| compound | space group | case | theory | remark | dislocation core energy difference from the r2SCAN lowest-energy core reconstruction [eV/Å] |
|---|---|---|---|---|---|
| aluminum arsenide (AlAs) | F-43m, no. 216 | perfect 0° (screw) dislocation, Burgers vector 1/2⟨110⟩, line along ⟨110⟩, core structure: shuffle set, in the middle of a six-membered ring, dipole array with cores 20 Å apart | HSE06 on r2SCAN geometries | the same calculation in r2SCAN missed its lab check; the lowest core is split in two, so its energy depends on the cell; the structures' cores lie at unlike spacings | 0.032 |